Computed values

Task: estimate the r²SCAN result for a Ga atom (bonded to 6 O; to 5 O without the defect; 2.63 Å from the defect) at interstitial H (charge -1; as a hydroxyl; nearest metals Zn at 2.5 Å, Ga at 2.6 Å, Ga at 2.6 Å, Zn at 2.7 Å and In at 3.0 Å) in amorphous InGaZnO4 (a-InGaZnO4) (remark: such values missed their lab check; a learned potential made the glass; it may ionize in a larger cell; metals trap two of the electrons, and in HSE06 such forms are almost never as stable as charge +1; includes a lasting rearrangement of the glass).
Answer: C_Q(⁷¹Ga) 16.3 MHz and asymmetry parameter η of the electric field gradient tensor 0.56

Q: What does one-shot HSE06 on r²SCAN+rVV10 orbitals and geometries give for an unsupported (001) nanosheet comprising 6 cationic layers of m-Hf0.5Zr0.5O2 (P21/c) (layered Hf/Zr ordering, 1 adsorbed NH3 per face, 27 Å² surface cell) (remark: not checked against measurements; sensitive to the arrangement of H; the k-mesh can miss a band edge)?
A: The IE (higher-E_vac face) is 6.73 eV, the ionization energy of the surface with the lower vacuum level is 6.57 eV, the electron affinity E_ea of the termination with the higher vacuum energy is 1.75 eV, the depth of the conduction band minimum below the lower of the two surface vacuum levels is 1.60 eV and the calculated E_g (counting any surface states) is 5.0 eV.

Q: What does ωB97X-D3(BJ) give for the gas-phase ligand exchange Cu(dmap)2 + BH3 → CuH(dmap) + BH2OCH(CH2N(CH3)2)(CH3) (dmap: 1-dimethylamino-2-propoxide)?
A: The Cu–H internuclear separation for the new bond in the first-listed product is 1.52 Å, the MBO(Cu–H) for the new bond in the first product is 0.94, the partial atomic charge (Hirshfeld) on Cu in product 1 is 0.47 e, the B-O distance (new bond, second product) is 1.45 Å, the B–O Mayer bond order in the second product (new bond) is 1.68 and the Hirshfeld partial charge q(B) in the second product is 0.02 e.

Q: What does LAK + Boltzmann transport with a constant mean free path give for Mo2IrB2 [Pnnm] (r2SCAN structure, axes c < a < b) (remark: the same calculation in r2SCAN missed its lab check; the mean Hall coefficient's sign depends on the scattering that is assumed)?
A: The weak-field ordinary Hall coefficient at 295 K with the magnetic field along the a axis is -2.55 ×10⁻¹⁰ m³/C, the normal Hall coefficient at 295 K (low field along b, negative for n-type conduction) is -1.03 ×10⁻¹⁰ m³/C, the low-field ordinary Hall coefficient R_H at 295 K for B ∥ c is 3.90 ×10⁻¹⁰ m³/C and the direction-averaged initial slope dρ_H/dB of the ordinary Hall resistivity at 295 K (negative if electron-like) is 0.109 ×10⁻¹⁰ m³/C.

Q: What does LDA give for NbOI2-structured monolayer NbOCl2 (at +2% strain along the metal-oxygen chain axis with the other axis held, uniform polarization reversal at fixed lattice) (remark: not checked against measurements)?
A: The switching barrier is 36.53 meV per 8-atom cell.

Task: estimate the GGA-PBEsol result for the band of the O-H stretch of weakly hydrogen-bonded OH bonded to Si (one mode per cell) at the reacting site after the step O-H* + SiMe3Cl → O-SiMe2Cl* + CH4 on amorphous SiO2 surface model (OH coverage = 4.1 nm⁻²) (simulation cell of 1.5 nm²) (remark: not checked against measurements; one small patch, and a learned potential made the glass; the product may have lower forms).
Answer: I_IR per cell (E ⊥ surface) 76 km/mol

Q: What does GGA-PBEsol give for polar o-HfO2 with 6.25% of the cations replaced by Sc and 1.56% of the O sites left vacant as compensation ((111) thin film under +1% epitaxial strain, equal biaxial, one Hf30Sc2O63 SQS supercell, single-domain, Cartesian 1 along the longest lattice vector of the polar cell, 3 along +P with fluorite as the zero of polarization) (remark: not checked against measurements)?
A: The elastic stiffness C44 is 82 GPa, the elastic stiffness C55 is 77 GPa and the elastic stiffness C66 is 114 GPa.

Task: estimate the r²SCAN on HSE06 geometries result for the Cr interstitial adjacent to a Ge substitutional in diamond cubic elemental silicon [No. 227] (charge +1, spin 5/2, about C2v symmetry, nucleus: Ge with 4 Si at 2.39 to 2.47 Å and 1 Cr at 2.78 Å, part of the defect, 2.78 Å from the atom with the most spin) (remark: the isotropic part lacks core polarization).
Answer: isotropic hyperfine coupling A_iso of the ⁷³Ge nucleus 0.09 MHz and ⁷³Ge axial hyperfine parameter b (defined by A∥ = a + 2b) -0.79 MHz

Q: What does r²SCAN give for an O atom (bonded to 2 In and 1 Ga; 3.45 Å from the defect) at interstitial H (charge -1; as H on metal; nearest metals Ga at 1.6 Å, In at 2.5 Å, Ga at 3.0 Å, Ga at 3.2 Å and Ga at 3.5 Å) in amorphous In-Ga oxide (In:Ga = 1:5) (remark: such values missed their lab check; a learned potential made the glass; usually not the lowest form at this charge)?
A: The ¹⁷O QCC (C_Q) is 4.72 MHz and the asymmetry parameter η of the electric field gradient tensor is 0.79.

Q: What does r²SCAN-D4/SMD//B3LYP-D4 with no outer waters give for the aqueous conversion of [ZnCl3(H2O)]⁻ (tetrahedral, singlet) to [ZnCl3(H2O)2]⁻ (trigonal bipyramidal, singlet) (mass-balanced with liquid-phase water) (remark: not checked against measurements)?
A: The standard Gibbs free energy change at 25 °C is 16.7 kJ/mol.

Task: estimate the LDA result for TiO2:Sn (rutile, 1 Sn_Ti in 8 f.u.) ((110) film clamped to the lattice of RuO2, space group C2/m, the ideal rutile cell's axes a ≤ b, single domain at 0 K and fixed strain) (remark: the same calculation in r2SCAN+rVV10 missed its lab check; a very soft mode makes the permittivity uncertain normal to the film; functionals disagree on whether it's polar; undoped rutile TiO2 comes out much too soft).
Answer: avg. static dielectric constant κ 242, static dielectric constant perpendicular to the film 255, ε_a(0) 219, b-axis static k value 219 and static relative permittivity along the c axis 289

Q: What does r²SCAN+rVV10 give for Y-substituted wurtzite AlN (16.7% of all cation sites) with neighboring c-plane cation layers filled one by one (stress-free Al40Y8N48 supercell, lowest-barrier unconstrained polarization reversal pathway found in 48 f.u.)?
A: The saddle-point volume per cation site is 23.28 Å³, the transition-state c/a ratio is 1.633 and the calculated E_g (at the transition state) is 3.3 eV.

Task: estimate the r²SCAN-D4//ωB97X-D3(BJ) result for the gas-phase dissociative ionization e⁻ + SeEt2 → SeEt + C2H5⁺ + 2 e⁻ (remark: not checked against measurements).
Answer: thermodynamic energy threshold E_thr at 0 K 10.67 eV

Q: What does B2GP-PLYP-D3(BJ)//ωB97X-D3(BJ) give for the gas-phase ion-pair formation e⁻ + ZnH(SMe) → ZnH⁺ + SMe⁻ + e⁻ (remark: not checked against measurements)?
A: The thermodynamic energy threshold E_thr at 0 K is 9.47 eV.

Q: What does r²SCAN-D4//ωB97X-D3(BJ) give for dissociative ionization of gas-phase GeOCl2 by electron impact to give GeOCl⁺ + Cl + 2e⁻ (remark: not checked against measurements)?
A: The thermodynamic energy threshold E_thr at 0 K is 12.85 eV.

Task: estimate the rev-vdW-DF2 with spin-orbit coupling result for a 5-layer stack of WS2 in AbA BaB AcA CaC AcA stacking (stacking written from the bottom layer up, anion sites capitalized) (remark: not checked against measurements).
Answer: conduction band minimum at 0.53 of the way along Γ–K relative to the top vacuum level -4.403 eV, CBM weight on layer 1 from the bottom 10 %, CBM weight on layer 2 from the bottom 46 %, CBM weight on layer 3 from the bottom 31 %, CBM weight on layer 4 from the bottom 8 % and CBM weight on layer 5 from the bottom 4 %